Calculated properties

* YHfIr$_{2}$ intermetallic in P4/mmm: GGA-PBEsol elastic constant C13 144.7 GPa, elastic constant C33 258.2 GPa, elastic constant C44 63.11 GPa, Poisson's ratio (Hill average) 0.350, longitudinal speed of sound in a polycrystal 4.090 km/s, transverse speed of sound in a polycrystal 1.963 km/s
* GdZnSn$_{2}$ intermetallic in P4/nmm: GGA-PBEsol elastic constant C13 46.19 GPa, elastic constant C33 92.70 GPa, elastic constant C44 40.32 GPa, largest spin moment on one atom 7.017 μB, Poisson's ratio (Hill average) 0.256, longitudinal speed of sound in a polycrystal 3.773 km/s
* HfMnPd6 in P63/mmc: GGA-PBEsol elastic constant C13 121.8 GPa, elastic constant C33 337.1 GPa, elastic constant C44 61.72 GPa, largest spin moment on one atom 3.849 μB, Poisson's ratio (Hill average) 0.326
* SrZrPt$_{2}$ intermetallic in P4/mmm: GGA-PBEsol elastic constant C13 61.46 GPa, elastic constant C33 161.7 GPa, elastic constant C44 31.28 GPa, Poisson's ratio (Hill average) 0.328, longitudinal speed of sound in a polycrystal 3.654 km/s, transverse speed of sound in a polycrystal 1.849 km/s
* InGa$_{3}$ intermetallic in I4/mmm: GGA-PBEsol elastic constant C13 48.09 GPa, elastic constant C33 61.62 GPa, elastic constant C44 2.39 GPa, Poisson's ratio (Hill average) 0.447
* K$_{2}$CuO$_{2}$ (potassium copper oxide) in I4/mmm: GGA-PBEsol elastic constant C13 20.89 GPa, elastic constant C33 87.74 GPa, elastic constant C44 12.30 GPa, largest spin moment on one atom 0.388 μB, Poisson's ratio (Hill average) 0.298, longitudinal speed of sound in a polycrystal 4.201 km/s
* WMoSe$_{3}$Te in P-3m1: rev-vdW-DF2 elastic constant C13 11.88 GPa, elastic constant C33 50.26 GPa, elastic constant C44 17.24 GPa, Poisson's ratio (Hill average) 0.204
* Mn$_{2}$Ga$_{2}$Si (manganese gallium silicide) in P-3m1: GGA-PBEsol elastic constant C13 49.06 GPa, elastic constant C33 296.7 GPa, elastic constant C44 66.79 GPa, largest spin moment on one atom 1.772 μB, Poisson's ratio (Hill average) 0.296, longitudinal speed of sound in a polycrystal 5.728 km/s